First-principles data

Calculations on MgCdBe2S4 in P2221 with DFT-HSE06 yield a calculated energy band gap of 4.05 eV.
With DFT-r2SCAN, we obtain for a (102̄) slab of Tc₃Si (technetium silicide) in No. 12 (slab: large) a N adsorption energy (r2SCAN) of -1.77 eV, an O adsorption energy (r2SCAN) of -1.31 eV and a difference in adsorption energies (N minus O) at the r²SCAN level of -0.46 eV.
With RPBE, we obtain for the (001) surface of Ti2Ta3Ni13Te2 in P-4m2 (remark: on (001), nearest to Ti) a dissociative adsorption barrier of gas-phase H₂ (RPBE) of 2.04 eV and a RPBE transition-state energy for H₂ dissociation of 2.04 eV.
With DFT-r2SCAN, we obtain for MgIn2SiAs4 in I-42m a total magnetic moment per atom of 0.00 Bohr magnetons per atom.
Calculations on HgZnSi₂As₄ in No. 121 with r²SCAN+rVV10 yield a formation energy from the elements of -0.08 eV/atom.
With DFT-r2SCAN, we obtain for the Ni-Pt compound Ni₇Pt₄ in No. 2 a largest atom-resolved magnetic moment of 0.95 μ_B, a magnetisation μ0M of 0.60 T, a magnitude of the spin polarization at the Fermi level of 64 % and an energy change from FM to the most stable non-FM ordering of 36 meV per magnetic atom.
With PBEsol against the same mixture relaxed again, we obtain for the Zr-Rh-Au compound ZrRh₃Au₂ in No. 164 (compare: mixture) a formation energy with respect to competing phases (PBEsol) of 28 meV atom⁻¹.
Calculations on the Cd-Al compound CdAl in No. 194 with r²SCAN+rVV10 yield a total magnetic moment per atom of 0.00 Bohr magnetons per atom.
With DFT-r2SCAN, we obtain for the Y-Ni compound Y₃Ni₂₅ in No. 164 (remark: the magnetic order is undecided) a total magnetic moment per atom of 0.47 Bohr magnetons per atom.
With DFT-PBEsol, we obtain for the (110) surface of purple plague (AuAl2) in Fm-3m a γ_surf of 1.34 J/m².
With DFT-r2SCAN, we obtain for the (010) surface of NaNi17CuIn36Sn5 in P1 (remark: on the NiIn4 side of (010), C next to Ni, O to In and Ni) a r²SCAN barrier height ΔE‡ for dissociating adsorbed CO₂ of 0.50 eV, an adsorption energy ΔE_ads of CO₂ dissociated into neighboring fragments, calculated with r2SCAN of -0.27 eV and a TS energy for CO₂ bond scission calculated with the r2SCAN meta-GGA of 0.41 eV.
Calculations on gamma-CuI in F-43m with r²SCAN+rVV10, for its lowest face yield a γs of 0.25 J/m² and an ionisation energy (IE) for this crystal face of 5.21 eV.